Calculated properties

- Ce4PuS10 [I4/m, No. 87]: r2SCAN shifted to the HSE06 gap theoretical onset above band gap 0.19 eV, onset of direct absorption at 10 per μm 1.96 eV, direct absorption at 589 nm 24 per μm, efficiency of an ideal solar cell 0.5 μm thick by direct absorption 24.8 %
- TeSe2 [R-3m, No. 166]: r2SCAN+rVV10 shifted to the HSE06 gap theoretical onset above band gap 0.63 eV, onset of direct absorption at 10 per μm 1.55 eV, direct absorption at 589 nm 39 per μm, efficiency of an ideal solar cell 0.5 μm thick by direct absorption 8.0 %
- Ba3TiAs4 [Pnma, No. 62]: r2SCAN+rVV10 shifted to the HSE06 gap theoretical onset above band gap 0.12 eV, onset of direct absorption at 10 per μm 1.66 eV, direct absorption at 589 nm 24 per μm, efficiency of an ideal solar cell 0.5 μm thick by direct absorption 29.1 %
- CsLiOsCl6 [P312]: r2SCAN+rVV10 shifted to the HSE06 gap theoretical onset above band gap 0.06 eV, onset of direct absorption at 10 per μm 1.62 eV, direct absorption at 589 nm 0.00 per μm, efficiency of an ideal solar cell 0.5 μm thick by direct absorption 11.1 %
- NaAu2PSe4 [I222, No. 23]: r2SCAN+rVV10 shifted to the HSE06 gap theoretical onset above band gap 0.71 eV, onset of direct absorption at 10 per μm 3.03 eV, direct absorption at 589 nm 0.68 per μm, efficiency of an ideal solar cell 0.5 μm thick by direct absorption 16.3 %
- KAgTiBr6 [P-31c, No. 163]: r2SCAN+rVV10 shifted to the HSE06 gap theoretical onset above band gap 0.02 eV, onset of direct absorption at 10 per μm 2.19 eV, direct absorption at 589 nm 1.6 per μm, efficiency of an ideal solar cell 0.5 μm thick by direct absorption 16.1 %
- SbOBr [C2/m, No. 12]: r2SCAN+rVV10 shifted to the HSE06 gap theoretical onset above band gap 0.34 eV, onset of direct absorption at 10 per μm 3.61 eV, direct absorption at 589 nm 0.00 per μm, efficiency of an ideal solar cell 0.5 μm thick by direct absorption 5.3 %
- LaCuMgTe3 [P21/m]: r2SCAN+rVV10 shifted to the HSE06 gap theoretical onset above band gap 0.56 eV, onset of direct absorption at 10 per μm 2.57 eV, direct absorption at 589 nm 4.0 per μm, efficiency of an ideal solar cell 0.5 μm thick by direct absorption 21.3 %
- Ag4ICl3 [I-42m, No. 121]: r2SCAN+rVV10 shifted to the HSE06 gap theoretical onset above band gap 0.02 eV, onset of direct absorption at 10 per μm 4.57 eV, direct absorption at 589 nm 0.00 per μm, efficiency of an ideal solar cell 0.5 μm thick by direct absorption 10.7 %
- ZnTe [P63mc]: r2SCAN shifted to the HSE06 gap + spin-orbit coupling theoretical onset above band gap 0.10 eV, onset of direct absorption at 10 per μm 3.26 eV, direct absorption at 589 nm 0.60 per μm, efficiency of an ideal solar cell 0.5 μm thick by direct absorption 18.5 %
- SrMg3SnN4 [Cm]: r2SCAN shifted to the HSE06 gap theoretical onset above band gap 0.16 eV, onset of direct absorption at 10 per μm 3.10 eV, direct absorption at 589 nm 0.44 per μm, efficiency of an ideal solar cell 0.5 μm thick by direct absorption 17.9 %
- Ba4Ti2IrO10 [Cmce]: r2SCAN shifted to the HSE06 gap theoretical onset above band gap 0.80 eV, onset of direct absorption at 10 per μm 3.38 eV, direct absorption at 589 nm 0.032 per μm, efficiency of an ideal solar cell 0.5 μm thick by direct absorption 7.9 %
- RbV2O4(IO3)3 [Ima2]: r2SCAN shifted to the HSE06 gap theoretical onset above band gap 0.06 eV, onset of direct absorption at 10 per μm 3.22 eV, direct absorption at 589 nm 0.00 per μm, efficiency of an ideal solar cell 0.5 μm thick by direct absorption 7.3 %
- KTl3In2Br6 [C2/m, No. 12]: r2SCAN+rVV10 shifted to the HSE06 gap theoretical onset above band gap 0.04 eV, onset of direct absorption at 10 per μm 3.27 eV, direct absorption at 589 nm 0.00 per μm, efficiency of an ideal solar cell 0.5 μm thick by direct absorption 9.8 %
- NaOsH2Cl8 [C2/m, No. 12]: r2SCAN+rVV10 shifted to the HSE06 gap theoretical onset above band gap 0.31 eV, onset of direct absorption at 10 per μm 2.40 eV, direct absorption at 589 nm 0.76 per μm, efficiency of an ideal solar cell 0.5 μm thick by direct absorption 16.4 %
- TmBi2O4Br [P4/mmm, No. 123]: r2SCAN shifted to the HSE06 gap (remark: 4f levels left out) theoretical onset above band gap 0.70 eV, onset of direct absorption at 10 per μm 4.36 eV, direct absorption at 589 nm 0.00 per μm, efficiency of an ideal solar cell 0.5 μm thick by direct absorption 3.2 %